At the DFT (LDA) level, PbHgS$_{2}$ [P$\bar{4}$m2] shows a formation enthalpy of -0.42 eV per atom.